According to r2SCAN+rVV10, ordered Sb2Se0.5S2.5 (space group Pmn2_1) has a density of 4.81 g/cm³, an energy above competing phases of 6 meV/atom and a cohesive energy of 3.24 eV/atom.

At the r2SCAN+U level, FeIn3O6 (space group Ia-3) shows an energy of formation of -1.8 eV per atom.